Calculated properties

With r2SCAN+rVV10, we obtain for Sn2Nb2O7 (space group C2/c) a formation energy from the elements of -2.40 eV atom⁻¹.
Calculations on Ag<sub>3</sub>AsS<sub>4</sub> (space group Pmn2<sub>1</sub>, no. 31) with DFT (r2SCAN) yield a formation energy from the elements of -0.15 eV atom⁻¹.
With DFT (r2SCAN), we obtain for BaSc<sub>12</sub>S<sub>14</sub> (space group P4/mmm, no. 123) a formation energy from the elements of -2.15 eV atom⁻¹.
Calculations on KNb<sub>12</sub>C<sub>6</sub>O<sub>6</sub> (space group P-31m, no. 162) with DFT (r2SCAN) yield a formation energy from the elements of -1.44 eV atom⁻¹.
Calculations on Ba<sub>2</sub>CaThH<sub>2</sub>O<sub>4</sub> (space group P2<sub>1</sub>/c, no. 14) with DFT (r2SCAN) yield a formation energy from the elements of -2.60 eV atom⁻¹.
With DFT (r2SCAN), we obtain for Sc<sub>9</sub>Ti<sub>2</sub>Ta<sub>2</sub>C<sub>11</sub> (space group P1, no. 1) a formation energy from the elements of -0.71 eV atom⁻¹.
With DFT (r2SCAN), we obtain for MgAl<sub>2</sub>SbAsSe<sub>4</sub> (space group P3m1, no. 156) a formation energy from the elements of -0.88 eV atom⁻¹.
With DFT (r2SCAN), we obtain for ordered MgHf<sub>0.5</sub>Zr<sub>2</sub>Ti<sub>0.5</sub>N<sub>4</sub> (space group C2/m, no. 12) a formation energy from the elements of -1.79 eV atom⁻¹.
Calculations on Ag<sub>15</sub>Cd<sub>4</sub>O<sub>20</sub> (space group R3, no. 146) with DFT (r2SCAN) yield a formation energy from the elements of -0.36 eV atom⁻¹.
With r2SCAN+rVV10, we obtain for CsSc12Te15 (space group P-62m) a formation energy from the elements of -1.41 eV atom⁻¹.
Calculations on Mn<sub>2</sub>GaCr<sub>3</sub>S<sub>8</sub> (space group R-3m, no. 166) with DFT (r2SCAN) yield a formation energy from the elements of -1.04 eV atom⁻¹.
With DFT (r2SCAN), we obtain for Ta<sub>13</sub>ZnC<sub>14</sub> (space group R-3, no. 148) a formation energy from the elements of -0.56 eV atom⁻¹.
Calculations on CuAs (space group P6<sub>3</sub>/mmc, no. 194) with DFT (r2SCAN) yield a formation energy from the elements of 0.06 eV atom⁻¹.
Calculations on Sr19O18(O2) (space group P4/n) with DFT (r2SCAN) yield a formation energy from the elements of -2.82 eV atom⁻¹.
With DFT (r2SCAN), we obtain for orthorhombic InClF2 (space group C2221) a formation energy from the elements of -2.31 eV atom⁻¹.
Calculations on Os2B3 (space group P63/mmc) with DFT (r2SCAN) yield a formation energy from the elements of -0.27 eV atom⁻¹.
Calculations on B6O3N4 (space group P31m) with DFT (r2SCAN) yield a formation energy from the elements of -1.81 eV atom⁻¹.
Calculations on TlInW<sub>2</sub>O<sub>8</sub> (space group P-3m1, no. 164) with r2SCAN+rVV10 yield a formation energy from the elements of -2.05 eV atom⁻¹.
Calculations on Y12BiTa3O28 (space group P2) with r2SCANh yield a formation energy from the elements of -3.55 eV atom⁻¹.
Calculations on Li2NiZnAs2 (space group P-4m2) with r2SCAN+rVV10 yield a formation energy from the elements of -0.44 eV atom⁻¹.
With hybrid DFT (HSE06), we obtain for orthorhombic CdSnO<sub>3</sub> a formation energy from the elements of -1.43 eV atom⁻¹.
Calculations on ScNbFeAl<sub>3</sub> (space group P6<sub>3</sub>mc, no. 186) with DFT (r2SCAN) yield a formation energy from the elements of -0.38 eV atom⁻¹.
Calculations on HfAs<sub>2</sub> (space group Pnma, no. 62) with DFT (r2SCAN) yield a formation energy from the elements of -0.84 eV atom⁻¹.
With OFR2, we obtain for Pd<sub>9</sub>Ge<sub>2</sub>Si<sub>2</sub>Te<sub>4</sub> (space group Cm, no. 8) a formation energy from the elements of -0.37 eV atom⁻¹.